1. clean TiN(100), bis(ethylcyclopentadienyl)ruthenium adsorbed on a full inhibitor layer of N,N-dimethylaniline (bound by PhNMe2 → C8H10N* + ½ H2; 2.2 per nm²), less one molecule per cell,, 1.78 nm² cell, gas at 10 Pa: transition-state theory on r2SCAN+rVV10 (remark: not checked against measurements; its electronic state is in doubt; with estimated vibrations) log10 of the equilibrium fractional coverage by the intact molecule, ignoring reactions (250 °C) -2.1
2. tantalum disilicide (TaSi₂) in P6₂22, Mo-for-Si substitution (Mo(Si)): RPBE on r2SCAN geometries (remark: not checked against measurements) solution energy (against bulk Mo and bulk Si) 2.15 eV
3. amorphous In-Ga-Zn-O (In:Ga:Zn = 3:1:2), Zn atom (neighbours O at 1.95, 1.95 and 1.98 Å; H at 1.68 Å; nearest metal Ga at 3.15 Å; 1.68 Å from the defect) at interstitial H (charge 0; as H on metal; nearest metals Zn at 1.7 Å, Zn at 1.8 Å, Zn at 3.0 Å, In at 3.6 Å and In at 3.7 Å): HSE06 on r2SCAN geometries (remark: a learned potential made the glass; the structure isn't a minimum in HSE06; this form is never the stable one in HSE06) net s spin on the atom (in its PAW sphere) 0.005 electrons, net p spin on the atom (in its PAW sphere) 0.023 electrons, net d spin on the atom (in its PAW sphere) 0.034 electrons
4. O vacancy near the interface of m-HfO₂(001) on a-SiO₂, 0.8 Å into the monoclinic HfO2 from interface 2, at a site bonded to 2 Hf: HSE06 hybrid DFT (remark: one site in one model; this method missed its lab check) vertical level above valence band of monoclinic HfO2 (charge +2 to +1) 4.82 eV, relaxation energy after the vertical transition (charge +2 to +1) 1.17 eV, vertical level above valence band of monoclinic HfO2 (charge +1 to +2) 2.24 eV, relaxation energy after the vertical transition (charge +1 to +2) 1.41 eV, mass-weighted displacement ΔQ between the charge states (+2/+1) 4.9 amu^½ Å
5. the reaction CH3CHC(O)CHCCHCHCH* → CH3CHC(O)CHCCHCHC* + H* on Ru(0001): optB88-vdW//rev-vdW-DF2 (remark: not checked against measurements) reaction energy (each species adsorbed separately) -0.29 eV
6. amorphous In-Ga-Zn-O (In:Ga:Zn = 10:1:1), In atom (neighbours O at 2.04, 2.13, 2.19 and 2.38 Å; H at 1.73 Å; nearest metal Zn at 3.15 Å; 1.73 Å from the defect) at interstitial H (charge -1; as H on metal; nearest metals In at 1.7 Å, In at 2.2 Å, Zn at 2.3 Å, Zn at 3.4 Å and In at 3.5 Å): LAK ΔSCF on r2SCAN geometries (remark: not checked against measurements; a learned potential made the glass; usually not the lowest form at this charge; includes a lasting rearrangement of the glass; without the cell's charged background, about 0.2 eV higher per unit of positive charge) core-level In 3d binding-energy shift (relative to its element's mean in the defect-free film) 0.20 eV
7. Mo(110) slab with a p(2×1) array of O adatoms in threefold-coordinated hollows (½ monolayer), surface Mo atom (bonded to H, O and 10 Mo; 1.1 Å below the adsorbate-free surface's top heavy atom) beside reacted GeH4 (split into GeH3 (on Mo) and H (on Mo)), coverage 0.89 per nm²: r2SCAN+rVV10 (remark: other products may be lower) bond length Mo-H 1.88 Å, bond length Mo-O 2.03 Å, shortest bond length Mo-Mo 2.64 Å, longest bond length Mo-Mo 3.19 Å
8. tetragonal (P42/nmc) HfO2 with In on 12.5% of the cation sites and Ta on 12.5% of the cation sites, stress-free, one quasi-random Hf24In4Ta4O64 cell: r2SCAN meta-GGA (remark: the same calculation in r2SCAN+rVV10 missed its lab check; the tetragonal cell is distorted, and is tetragonal only on average) mean static permittivity (at fixed strain) 57.3, lowest principal static permittivity (at fixed strain) 17.5, middle principal static permittivity (at fixed strain) 46.1, highest principal static permittivity (at fixed strain) 108.3
9. amorphous In-Ga-Zn oxide (In:Ga:Zn = 1:1:2), O atom (neighbours Zn at 1.98 Å (which has 4 O), In at 2.13 Å (4 O), In at 2.26 Å (6 O), In at 2.34 Å (5 O); 2.13 Å from the defect) at an O vacancy holding one H (charge 0; as H on metal; the missing O was bonded to 1 In, 1 Ga and 2 Zn; nearest metals Zn at 1.9 Å, Ga at 2.0 Å, In at 2.1 Å, Zn at 2.3 Å and Zn at 3.4 Å): HSE06 on r2SCAN geometries (remark: not checked against measurements; a learned potential made the glass; it may ionize in a larger cell; this form is never the stable one in HSE06) isotropic ¹⁷O hyperfine coupling -66.6 MHz, principal ¹⁷O hyperfine value (smallest in size) -54.3 MHz, principal ¹⁷O hyperfine value (middle in size) -54.5 MHz, principal ¹⁷O hyperfine value (largest in size) -91.1 MHz
10. α-AlF₃(011̄2) decorated with a single added AlF₃ unit, ligand transfer F* + BCl3 → Cl* + BFCl2, which hands Cl to the added Al atom (originally bonded to 5 F), 1.92 nm² cell: HSE06-D3(BJ)//r2SCAN+rVV10 (remark: not checked against measurements) adsorption energy before reaction (negative if bound) -0.97 eV, reaction energy (from the separated reactants to the separated products) -0.32 eV, reaction energy (from the separated reactants to the adsorbed products, before desorption) -0.71 eV, desorption energy of the gaseous product 0.39 eV
11. P-4m2 Si₃Ge with 7.5×10²⁰ Bi atoms/cm³ occupying 6.25% of the Ge positions, ordered alloy, periodic array of neutral dopants, at the undoped r2SCAN lattice, no spin-orbit coupling: r2SCAN meta-GGA (remark: the same calculation in HSE06 missed its lab check; the sampled k-points may miss some valleys) optical effective mass (undoped host with as many electrons in jellium) 0.444 m_e, unscreened plasma energy (undoped host with as many electrons in jellium) 1.53 eV
12. reaction AlH(EtCp)* → Al(EtCp)* + H* on Al/Ir-terminated IrAl(110): rev-vdW-DF2 (remark: this method puts whole depositions too far uphill) reaction energy (each species adsorbed separately) -0.51 eV
13. Mo3Al in Pm-3n, Mg on Mo's site: RPBE (remark: not checked against measurements) formation energy relative to that of Mg's most stable site (extreme Mo-rich limit, where a native defect costs no energy) 1.73 eV, formation energy relative to that of Mg's most stable site (extreme Al-rich limit, where a native defect costs no energy) 0.00 eV, formation energy relative to that of Mg's most stable site (chemical potentials midway between their two extremes) 0.47 eV
14. amorphous SiOₓ with x = 1.5 (modelled as Si44O66), reaction Si-Si + H2O → Si-OH + H-Si of one molecule with one Si-Si bond, at one 2.31 Å bond picked as typical, with the attacked Si bonded to 1 O and 3 Si, and the leaving Si to 3 O and 1 Si at angles of 105°, 111° and 116° to the bond: r2SCAN+rVV10 (remark: this method missed its lab check on reaction energies; the glass is a bond-switching model) free energy of reaction (each gas at 1 bar, 25 °C) 0.18 eV, free energy of reaction (each gas at 1 bar, 400 °C) 0.83 eV, free energy of reaction (each gas at 1 bar, 900 °C) 1.67 eV
15. HfZrO4 in Pc, C on O's site, polar orthorhombic phase, Hf and Zr in alternate (001) planes, charge +1, spin 1/2, on the O site with 2 Hf and 2 Zr at a mean 2.19 Å, about C1 symmetry, nucleus: O with 2 Hf at 2.13 to 2.23 Å and 2 Zr at 2.15 to 2.24 Å, 2.79 Å from the atom with the most spin: DD-PBE0 on HSE06 geometries (remark: this charge is never the stable one) isotropic ¹⁷O hyperfine coupling a -7.91 MHz, axial ¹⁷O hyperfine coupling b (A∥ = a + 2b) -2.91 MHz, quadrupole coupling eQVzz/h of ¹⁷O -1.14 MHz, net spin on the atom (in its Voronoi cell) 0.019 electrons
16. a-InGaZnO₄ (cooling rate 270 K/ps), O atom (bonded to 3 In at 2.11 to 2.15 Å), defect-free, quenched sample 1: r2SCAN meta-GGA (remark: such values missed their lab check; a learned potential made the glass; the sign means little, as η is near 1) quadrupole coupling C_Q of ¹⁷O 4.59 MHz, field-gradient asymmetry η 0.94
17. wurtzite GaN with 33.3% La on the cation sublattice, (0001) film at +3% biaxial strain, one quasi-random Ga32La16N48 cell: DFT-LDA (remark: not checked against measurements) longitudinal sound speed along c at open circuit 5.83 km/s
18. gas-phase dissociation Rh(EtCp)(C2H4) → Rh(EtCp) + C2H4: r2SCAN-D4//ωB97X-D3(BJ) (remark: not checked against measurements) bond dissociation energy at 0 K 2.16 eV
19. Cu(111) with an adatom, reaction Cu* + Hacac(g) → Cu(acac)(g) + 0.5 H2(g) at the added Cu atom (originally bonded to 3 Cu), 1.37 nm² cell: r2SCAN+rVV10 (remark: not checked against measurements) overall reaction energy per atom removed 1.56 eV
20. SiO2 on GaN(1-100), Si atom (bonded to 4 O at 1.61 to 1.63 Å; 3.7 Å into the amorphous SiO2 from the interface) in a stack: r2SCAN ΔSCF on HSE06 geometries (remark: atoms' shifts narrowly missed their lab check; one small model of the interface; the frozen core made Si's shifts 12% too large in test molecules) core-level Si 2p binding-energy shift (relative to the mean line inside the amorphous SiO2) 0.18 eV
21. C_Cl defect in a free-standing BiOCl monolayer: HSE06 hybrid DFT (remark: the same atoms are lower as another defect; such sites, shapes and spins missed their lab check) net spin moment (charge -2) 1 μB, distance from the C atom to its nearest neighbour, Bi (charge -2) 2.32 Å, Bader charge of the C atom (charge -2) -1.19 e
22. amorphous In-Zn-O with In:Zn = 1:1, Zn atom (bonded to 4 O; 3.26 Å from the defect) at an O vacancy (charge +2; the missing O was bonded to 1 In and 3 Zn; nearest metals Zn at 1.9 Å, In at 2.1 Å, Zn at 2.2 Å, Zn at 3.1 Å and Zn at 3.2 Å): HSE06 on r2SCAN geometries (remark: such values missed their lab check; a learned potential made the glass) quadrupole coupling C_Q of ⁶⁷Zn -23.0 MHz
23. one H atom captured in an O vacancy in a-InGaZnO_x (In:Ga:Zn = 1:2:1), charge 0, with H bonded to Ga at 1.58 Å, Ga at 1.99 Å, and 2.66 Å from the nearest O: r2SCAN meta-GGA (remark: a learned potential made the glass) Bader charge of H -0.43 e
24. calcium disilicide (CaSi₂) in R3̄m, C-for-Si substitution (C(Si)), the 6c Si site whose nearest neighbor is Si at 2.38 Å: RPBE (remark: not checked against measurements) formation energy relative to that of C's most stable site (extreme Ca-rich limit, where a native defect costs no energy) 0.00 eV, formation energy relative to that of C's most stable site (extreme Si-rich limit, where a native defect costs no energy) 0.00 eV, formation energy relative to that of C's most stable site (chemical potentials midway between their two extremes) 0.00 eV
25. two-atom system of uncharged F and Xe in free space, lowest electronic state found, head-on collision, by centre-of-mass energy: scalar-relativistic r2SCAN (remark: not checked against measurements) distance of closest approach (at 1 eV) 1.801 Å, distance of closest approach (at 3 eV) 1.643 Å, distance of closest approach (at 10 eV) 1.417 Å, distance of closest approach (at 30 eV) 1.196 Å, distance of closest approach (at 100 eV) 0.955 Å, distance of closest approach (at 300 eV) 0.724 Å
26. anion bond dissociation (SnS⁻ → S + Sn⁻, gas phase): ωB97M-V//ωB97X-D3(BJ) (remark: not checked against measurements) dissociation energy at 0 K 4.63 eV
27. gaseous SbCl2I, name: dichloroiodoantimony: ωB97X-D3(BJ) Sb-Cl distance (center to ligand) 2.325 Å, Sb-I distance 2.654 Å, Cl-Sb-Cl angle 97 degrees, smallest Cl-Sb-I angle 97 degrees, largest Cl-Sb-I angle 98 degrees
28. MoSi2 in I4/mmm, free-standing 1.17 nm thick (001) film, 9 atomic layers, both faces Si-terminated and cut 1.29 Å above the next Mo layer, with 9.7 O atoms/nm² adsorbed in an ordered layer on the top face: RPBE on rescaled r2SCAN geometries (remark: not checked against measurements; partly reconstructed from the ideal cut) adsorption energy per O atom (against ½ O2, negative if bound, without zero-point energy) -2.68 eV
29. the first transition state in the aqueous cleavage of the Si-O bond of SiF3-OSi(OH)3 (a cluster model of SiO2) by HO2⁻ (keeping its O-O bond), 3 further explicit waters, etchant at 1 mol/L, associative path; at this point: Si-O forms: B3LYP-D4/C-PCM Si-O distance (bond to the leaving group) 1.590 Å, magnitude of the imaginary frequency 135 cm-1, Si-O distance (forming bond) 2.218 Å, angle between the forming bond and the bond to the leaving group 89 degrees
30. breaking of the Ge-O bond in a cluster model of SiGe oxide, Ge(OH)₃-OSiH₃, on reaction with HF in the aqueous phase, 3 further explicit waters, etchant at 1 mol/L, associative path: ωB97M-V/SMD//B3LYP-D4 (remark: this method missed its lab check; in ωB97M-V/SMD it lies below a neighboring minimum, so is no barrier from that side) Gibbs energy of the second transition state relative to the separated reactants (H transfer, 25 °C) 20.1 kJ/mol
31. aqueous-phase Si–F bond scission in Si(OH)₃-F by water (aided by HF), 3 further explicit waters, etchant at 1 mol/L, associative path: B3LYP-D4/C-PCM (remark: this method missed its lab check) Gibbs energy rise at 25 °C (between the two points that set ωB97M-V's barrier) 71.6 kJ/mol
32. two-atom system of uncharged Zr and Xe in free space, lowest electronic state found, relative to the separate atoms: scalar-relativistic ωB97M-V (remark: not checked against measurements) interaction energy (0.8 Å apart) 635.0 eV, interaction energy (0.9 Å apart) 409.6 eV, interaction energy (1 Å apart) 275.9 eV, interaction energy (1.1 Å apart) 189.9 eV, interaction energy (1.2 Å apart) 132.1 eV, interaction energy (1.3 Å apart) 93.43 eV